Computed values

β-Cu3V2O8, Ru incorporated on the vanadium sublattice, 1 of 4 replaced | r2SCAN meta-GGA (remark: not the ground state; doubtful) | substitution energy: 6.31 eV
TiTaSi (P31m), neutral Ti-on-Ta antisite, 27-atom cell | r2SCAN meta-GGA | average outward breathing displacement of the defect's nearest neighbours: -0.008 Å | greatest distance moved by any host atom: 0.020 Å
TiRhAl5 (P4/mmm), neutral Rh vacancy defect, 28-site supercell, all Δμ = 0 relative to the elemental phases | HSE06 hybrid DFT (remark: doubtful: it includes the strain energy of another functional's geometry) | defect formation enthalpy ΔHf: 3.69 eV
LaRh6Si3Sb (P-6m2), Ge incorporated on the Si sublattice, 1 of 9 replaced | r²SCAN+SOC | N(E) within ~0.4 eV of EF: 0.398 states/eV per atom
alpha-BaCu2S2 | r2SCAN meta-GGA | enthalpy of formation: -1.14 eV per atom
(10-10)-oriented Au3Cu surface (R-3m), slab thickness = 8.2 Å | r2SCAN meta-GGA | E_surf: 1.08 J m⁻²
ScZrCu10 (Pmmm), neutral Cu vacancy defect (site 1 of 5), calculated in a cell of 24 atoms | optPBE-vdW | N(E) within ~0.4 eV of EF: 0.645 states/eV per atom
Sc2Ag2C, (11-20)-oriented slab, ≈10-Å-thick layer with the outermost Sc substituted by Lu, indices in the ordered crystal's lattice basis | HSE06 hybrid DFT | calculated bandgap: 0.00 eV
(1 1 0)-oriented half-Heusler LiGaSi surface, slab thickness = 10.3 Å | r2SCAN meta-GGA | calculated bandgap: 0.00 eV
HfW2RuO8 (Cmm2) | DFT (PBEsol) | volume per atom: 11.3 Å^3/atom
(0 1 0)-oriented Cd3Hg2S5 surface (Imm2), slab thickness = 10.3 Å | Stillinger-Weber (force field) | E_surf: 0.66 J m⁻²
WMoGe2Si2 (Amm2), (010) surface, 6.9 Å film | r²SCAN+SOC (remark: doubtful: it includes the strain energy of another functional's geometry) | E_surf: 2.04 J m⁻²
(1 0 0)-oriented SrAu2Sn2 surface (P4/nmm), slab thickness = 4.6 Å | r2SCAN meta-GGA | vacuum work function: 3.49 eV
Ag2SnGeTe4 (Fmm2), neutral Sn vacancy defect, calculated in a cell of 32 atoms | BEEF-vdW | N(E) within ~0.4 eV of EF: 0.413 states/eV per atom
Hf2TiVO8 (Imm2) | DFT (PBEsol) (remark: doubtful: the cell and its end members may not have kept one structure) | mixing enthalpy with respect to I41md HfVO4 and I41md HfTiO4: 14.67 meV/atom
(10-10)-oriented W2Co3Ni3 surface (R32), slab thickness = 5.8 Å | r²SCAN+rVV10 | calculated bandgap: 0.00 eV
Ba3Cr2O8 (R-3m), Fe incorporated on the Cr sublattice, 1 of 4 replaced | DFT (PBEsol) | length of lattice vector a: 5.689 Å | c lattice constant: 21.20 Å | mean dopant–neighbour distance over the 4 closest atoms: 1.757 Å | change in average atomic volume: 0.293 %
K2PdZnCdCl8 (Cm) | DFT (PBEsol) (remark: doubtful) | hole effective mass (harmonic mean over directions): 3.541 m_e
Co2ZnGe (P4/mmm), (110) surface, 4.0 Å film | v2-sregTM | net magnetic moment μ: 0.63 μB/atom
KPbBr3 (Cmcm) | r²SCAN+D3(BJ) | volume per atom: 33.9 Å^3/atom
(0 1 0)-oriented HfTi2CrC4 surface (C2/m), slab thickness = 7.7 Å | HSE06 hybrid DFT | calculated bandgap: 0.00 eV
Ba2ScPd4Sn3 (P-4m2) | HSEsol | N(E) within ~0.4 eV of EF: 0.498 states/eV per atom
SrPtGa3 (Cmcm), (100) surface, 12.6 Å film | r²SCAN+SOC (remark: doubtful) | N(E) within ~0.2 eV of EF: 0.353 states/eV per atom
Ca2Cu3AlGe4 (P-4m2), neutral Ca vacancy defect, 30-site supercell, all Δμ = 0 relative to the elemental phases | r2SCAN meta-GGA | defect formation enthalpy ΔHf: 3.39 eV